DFT results

Within r2SCAN+rVV10, Ag$_{2}$SbTe$_{3}$ (Immm, No. 71) is found to have an occupied Te 5s band centre relative to E$_{F}$ of -11.33 eV, a 5p-projected electron count per Te site in the occupied bands of 4.4 and an occupied Te 5p band centre relative to E$_{F}$ of -2.91 eV.

Within r2SCAN+rVV10, C$_{16}$H$_{10}$FNOS (P-1, No. 2) is found to have a bulk modulus K of 12 GPa.